Simulation summary

Within DD-RSH-CAM, germanium-site palladium in ordered GeSe₀.₇₅S₀.₂₅ (P1̄) (an ordered alloy, on the 2i site with 1 S + 2 Se neighbours at a mean 2.53 Å) (remark: this charge state isn't settled) is found to have a distance from the Pd atom to its nearest neighbour, Ge (charge -2) of 2.52 Å and a displacement of the Pd atom from the lattice site (charge -2) of 1.05 Å.